Computed values

Task: estimate the r2SCANh result for rhombohedral LiNO3 [No. 167].
Answer: formation energy -1.01 eV/atom
Measurements on it find a formation enthalpy of -482.33 kJ/mol (298 K).

Q: What does DFT-r2SCAN give for cubic Hf2BN [No. 227]?
A: The formation energy is -1.31 eV/atom.

Task: estimate the DFT-r2SCAN result for rhombohedral NaYb(CO3)2 [No. 148].
Answer: formation energy -2.17 eV/atom

Q: What does DFT-r2SCAN give for cubic VMnFeAl [No. 216]?
A: The formation energy is -0.25 eV/atom.

Q: What does DFT-r2SCAN give for rhombohedral PbNi3S2 [No. 166]?
A: The formation energy is -0.18 eV/atom.

Task: estimate the DFT-r2SCAN result for monoclinic MnFeSi2N4 [No. 4].
Answer: formation energy -0.88 eV/atom

Task: estimate the r2SCAN+rVV10 result for PbYCl5 [C2/c].
Answer: formation energy -2.15 eV/atom

Task: estimate the r2SCAN+rVV10 result for hexagonal Sr2BN2I [No. 194].
Answer: formation energy -1.51 eV/atom

Task: estimate the DFT-r2SCAN result for orthorhombic Hf2NbRe3 [No. 40].
Answer: formation energy -0.40 eV/atom

Q: What does DFT-PBE give for cubic ArCaSiF6 [No. 216]?
A: The formation energy is -3.00 eV/atom.

Task: estimate the r2SCAN+U result for tetragonal K3U4O13 [No. 107].
Answer: formation energy -2.98 eV/atom

Task: estimate the r2SCAN+U result for orthorhombic Co2As2O7 [No. 38].
Answer: formation energy -1.31 eV/atom